Calculated properties

W (space group Im-3m), free-standing 1.12 nm thick (110) film, 5 atomic layers, with 7 Cl atoms/nm² adsorbed in an ordered layer on the top face / DFT (r2SCAN) / height of Cl above the film's highest atom 1.89 Å / shortest distance from adsorbed Cl to W 2.46 Å